Ga1 Ge1 Pd6 (No. 123) by r²SCAN → Re(ε) at 633 nm -1.9, imaginary part of the dielectric constant at a wavelength of 633 nm 41
La6 P5 Se1 (No. 12) by r2SCAN+rVV10 → Re(ε) at 633 nm 9.0, imaginary part of the dielectric constant at a wavelength of 633 nm 6.8